Computed values

When AlTi3N2 MAX phase is calculated with r²SCAN, the average volume per atom is 11.8 Å3/atom.
When PtSbAs (P213) is calculated with r²SCAN, the average volume per atom is 20.4 Å3/atom.
We ran DD-r2SCANH with spin-orbit coupling on orthorhombic NaZnAs (Pnma) and found that its offset of the lowest direct gap above the band gap computed with DD-r²SCANH is 0.00 eV.
When hexagonal Ca3Au5 (P-62m) is calculated with GGA-PBEsol, the formation energy from the elements is -0.72 eV atom⁻¹.